compound; space group; system; theory; remark; result
(001) Y₃Pt₄Ge₆ surface; P2₁/m; -; r²SCAN; on (001), with the saddle 0.03 eV below the gas; r2SCAN H₂(g) dissociative chemisorption barrier 0 eV
(010) Sc₆Zr₂N surface; C2/c; -; r²SCAN; on (010), with the saddle 0.07 eV below the gas; r2SCAN H₂(g) dissociative chemisorption barrier 0 eV
(101̄0) Y₃AlN₂ surface; P6₃/mmc; -; the study of a molecule's splitting in DFT (r²SCAN, on a path from the gas that only a learned potential relaxed); on (10−10); r2SCAN H₂(g) dissociative chemisorption barrier 0 eV
(111̄) SrMg₉Ag₃ surface; C2/m; -; r²SCAN; on the second side of (11−1), nearest to Ag and Mg; r2SCAN H₂(g) dissociative chemisorption barrier 0.373 eV
(001) NaBi₅O₈ surface; P1̄; -; r²SCAN; on (001), nearest to O; "r2SCAN H₂(g) dissociative chemisorption barrier 0.588 eV; transition-state energy E_TS for dissociative adsorption of H₂ (r²SCAN) 0.59 eV"
Hf2N; P42/mnm; (110) surface; r²SCAN; on (110), with the saddle 0.33 eV below the gas; r2SCAN H₂(g) dissociative chemisorption barrier 0 eV
(110) Ba₁₂Ga₃O₄ surface; Im3̄; -; r²SCAN; on the first side of (110), nearest to Ba; "r2SCAN H₂(g) dissociative chemisorption barrier 0.049 eV; transition-state energy E_TS for dissociative adsorption of H₂ (r²SCAN) 0.05 eV"
(010) LTO lanthanum cuprate surface; -; -; r²SCAN; on (010), with the saddle 0.05 eV below the gas; r2SCAN H₂(g) dissociative chemisorption barrier 0 eV
(101̄1) 6H-BaTcO₃ surface; -; -; r²SCAN; on (10−11), nearest to Tc; r2SCAN H₂(g) dissociative chemisorption barrier 0.163 eV
Ag2NiO2; C2/m; (11-2) surface; r²SCAN; on (11−2), next to Ag and O; "r2SCAN H₂(g) dissociative chemisorption barrier 0.235 eV; transition-state energy E_TS for dissociative adsorption of H₂ (r²SCAN) 0.23 eV"
(010) CuSn₂As₃ surface; Cc; -; r²SCAN; on (010), next to As and Sn; "r2SCAN H₂(g) dissociative chemisorption barrier 0.5 eV; H₂ dissociated-state energy with the fragments next to each other (r2SCAN meta-GGA) -0.58 eV; transition-state energy E_TS for dissociative adsorption of H₂ (r²SCAN) 0.50 eV"
(100) Cs₁₂Au₆Sn surface; Im3̄; -; r²SCAN; on (100), next to Cs and Sn; "r2SCAN H₂(g) dissociative chemisorption barrier 0.495 eV; H₂ dissociated-state energy with the fragments next to each other (r2SCAN meta-GGA) -0.48 eV; transition-state energy E_TS for dissociative adsorption of H₂ (r²SCAN) 0.49 eV"
(010) Y₂Co₂In surface; Cmmm; -; r²SCAN; on the Y side of (010), next to Y; r2SCAN H₂(g) dissociative chemisorption barrier 0.01 eV
RbTmW2O8; C2/c; (110) surface; r²SCAN; on (110), next to O and W; "r2SCAN H₂(g) dissociative chemisorption barrier 1.065 eV; r²SCAN barrier height ΔE‡ for dissociating adsorbed H₂ 1.17 eV; transition-state energy E_TS for dissociative adsorption of H₂ (r²SCAN) 1.07 eV"
(100) CaMg₈Pd₄ surface; I4/mmm; -; r²SCAN; on the Mg side of (100), next to Pd; "r2SCAN H₂(g) dissociative chemisorption barrier 0.186 eV; H₂ dissociated-state energy with the fragments next to each other (r2SCAN meta-GGA) -0.62 eV; transition-state energy E_TS for dissociative adsorption of H₂ (r²SCAN) 0.19 eV"
(0001) Rh₂In₃ surface; P3̄m1; -; r²SCAN; on (0001), nearest to Rh; "r2SCAN H₂(g) dissociative chemisorption barrier 0.38 eV; transition-state energy E_TS for dissociative adsorption of H₂ (r²SCAN) 0.38 eV"
(110) Hf₈C₃N₅ surface; I4/mmm; -; r²SCAN; on the Hf4CN3 side of (110), next to C and Hf; "r2SCAN H₂(g) dissociative chemisorption barrier 0.292 eV; r²SCAN barrier height ΔE‡ for dissociating adsorbed H₂ 0.44 eV; transition-state energy E_TS for dissociative adsorption of H₂ (r²SCAN) 0.29 eV; H₂ dissociated-state energy with the fragments next to each other (r2SCAN meta-GGA) -0.09 eV"
Ag2MgGeTe4; I-42m; (001) surface; r²SCAN; on (001), next to Ag and Te; "r2SCAN H₂(g) dissociative chemisorption barrier 1.704 eV; H₂ dissociated-state energy with the fragments next to each other (r2SCAN meta-GGA) 1.62 eV; transition-state energy E_TS for dissociative adsorption of H₂ (r²SCAN) 1.70 eV"
(100) Sc₆Ga₂N surface; Fm3̄m; -; the study of a molecule's splitting in DFT (r²SCAN, on a path from the gas that only a learned potential relaxed); on the Sc4N side of (100); r2SCAN H₂(g) dissociative chemisorption barrier 0 eV
Sr3Ti2O6; I4/mmm; (001) surface; r²SCAN; on (001), next to O and Sr; "r2SCAN H₂(g) dissociative chemisorption barrier 0.283 eV; H₂ dissociated-state energy with the fragments next to each other (r2SCAN meta-GGA) 0.24 eV; transition-state energy E_TS for dissociative adsorption of H₂ (r²SCAN) 0.28 eV"
(001) Sc₄AsS₃ surface; I4/mmm; -; r²SCAN; on the ScS side of (001), next to Sc; "r2SCAN H₂(g) dissociative chemisorption barrier 0.89 eV; r²SCAN barrier height ΔE‡ for dissociating adsorbed H₂ 1.01 eV; transition-state energy E_TS for dissociative adsorption of H₂ (r²SCAN) 0.89 eV; H₂ dissociated-state energy with the fragments next to each other (r2SCAN meta-GGA) 0.48 eV"
(001) Li₂Ca₃Zn₂P₄ surface; C2/m; -; r²SCAN; on (001), next to Ca and P; "r2SCAN H₂(g) dissociative chemisorption barrier 0.442 eV; r²SCAN barrier height ΔE‡ for dissociating adsorbed H₂ 0.52 eV; transition-state energy E_TS for dissociative adsorption of H₂ (r²SCAN) 0.44 eV; H₂ dissociated-state energy with the fragments next to each other (r2SCAN meta-GGA) 0.40 eV"
tetragonal WSi2; I4/mmm; (110) surface; r²SCAN; on (110), with the saddle 0.66 eV below the gas; r2SCAN H₂(g) dissociative chemisorption barrier 0 eV
(010) Al₂SnS₄ surface; Cccm; -; r²SCAN; on (010), next to S and Sn; "r2SCAN H₂(g) dissociative chemisorption barrier 0.911 eV; H₂ dissociated-state energy with the fragments next to each other (r2SCAN meta-GGA) 0.88 eV; transition-state energy E_TS for dissociative adsorption of H₂ (r²SCAN) 0.91 eV"
Th2Zn2Te; R-3m; (0001) surface; the study of a molecule's splitting in DFT (r²SCAN, on a path from the gas that only a learned potential relaxed); on (0001); r2SCAN H₂(g) dissociative chemisorption barrier 0 eV
TaSiAs; P4/nmm; (100) surface; r²SCAN; on (100), with the saddle 0.42 eV below the gas; r2SCAN H₂(g) dissociative chemisorption barrier 0 eV
(001) Ta₆Mo₅Fe surface; Immm; -; r²SCAN; on the TaMo side of (001), with the saddle 0.51 eV below the gas; r2SCAN H₂(g) dissociative chemisorption barrier 0 eV
(001) Ba₂Sn₃Sb₆ surface; Pnma; -; r²SCAN; on (001), nearest to Sb and Sn; "r2SCAN H₂(g) dissociative chemisorption barrier 0.946 eV; transition-state energy E_TS for dissociative adsorption of H₂ (r²SCAN) 0.95 eV"
(101̄) Mg₅GaSn surface; C2/m; -; r²SCAN; on (10−1), nearest to Mg; "r2SCAN H₂(g) dissociative chemisorption barrier 0.668 eV; transition-state energy E_TS for dissociative adsorption of H₂ (r²SCAN) 0.67 eV"
(010) TmMg₇ surface; Cmcm; -; r²SCAN; on (010), nearest to Mg; "r2SCAN H₂(g) dissociative chemisorption barrier 0.71 eV; transition-state energy E_TS for dissociative adsorption of H₂ (r²SCAN) 0.71 eV"
Ti3Zn2N; P4132; (221) surface; r²SCAN; on the TiZnN side of (221), with the saddle 0.27 eV below the gas; r2SCAN H₂(g) dissociative chemisorption barrier 0 eV
1H-CaAlSi; P-6m2; (0001) surface; r²SCAN; on the Ca side of (0001), next to Ca; "r2SCAN H₂(g) dissociative chemisorption barrier 0.185 eV; H₂ dissociated-state energy with the fragments next to each other (r2SCAN meta-GGA) -1.40 eV; transition-state energy E_TS for dissociative adsorption of H₂ (r²SCAN) 0.18 eV"